Simulation summary

In the lab, GaAs0.5Sb0.5 (alloy, F-43m) shows a band gap of 0.81 eV. With DFT-LDA, we obtain for CuPt-ordered Ga2SbAs (R3m) a calculated band gap of 0.00 eV.
With GGA-PBE, we obtain for Mo7WN8 (P2/m, monoclinic) (uniaxial strain ε = +2% along [100]) a lattice constant a of 5.056 Å, a lattice constant b of 2.842 Å, a lattice constant c of 11.39 Å, a density of 9.812 g/cm³, a mean distance to the nearest neighbour of 2.169 Å and a shortest distance from N to its first shell of neighbours of 2.151 Å.
Experiment gives WO2 (monoclinic, P21/c) a formation enthalpy of -590 kJ/mol. With GGA-PBE, we obtain for rutile tungsten dioxide (remark: doubtful) an energy of formation of -1.86 eV per atom.
With GGA-PBEsol, we obtain for Nb6CP5 (P2/m, monoclinic) (pressurized to 9 GPa) a density of states within about 0.4 eV of the Fermi level of 0.548 states/eV per atom.